r2SCAN+rVV10 run on 4H-SiC(000-1) slab whose top C atoms each carry one H, after adsorbing 6.1 H per nm², 0.98 nm² cell (remark: a rebuilt layer, which a real surface needn't reach; from a provisional projection; on the hexagonally stacked one of this polytype's two terraces) finished: ⟨ICOHP⟩ of intact Si–C back bonds before modification (lifted surface Si bearing 3 added H) = -7.27 eV, average ICOHP of the intact Si–C back bonds after modification for a lifted surface Si atom bonded to 3 added H = -6.70 eV
r2SCAN+rVV10 run on initially bare diamond(100), with symmetric dimers (2×1), after adsorbing 4.0 HF per nm², 1.01 nm² cell (remark: from a provisional projection; r2SCAN+rVV10's magnetism here may be an artefact) finished: ICOHP_avg,before of retained C–C back bonds for surface C that ends up bonded to 1 added F = -12.84 eV, average back-bond ICOHP to C after surface modification (unbroken bonds, surface C with 1 added F) = -10.39 eV